crystal & symmetry & case & method & average DOS within approximately ±0.4 eV of the Fermi level [states/eV per atom] \\
\hline
ZnPt$_7$Si$_2$ & I4/mmm & point defect Zn$_{\mathrm{Pt}}^{0}$ (12-fold site), 30-site supercell & HSE12 & 0.241 \\